First-principles data

Crystal; Symmetry; Method; Surface formation energy [J/m²]
(011) ThWSi2 surface; Pnma; LDA; 1.95